Task: estimate the PET-OMat-S (machine-learned potential) result for PtInAl (F-43m) (+3.6% biaxial strain in the (001) plane, other dimensions held).
Answer: total energy per atom referenced to zero strain 33.63 meV atom⁻¹ and average of the two in-plane principal stresses (tension taken as positive) 6.819 GPa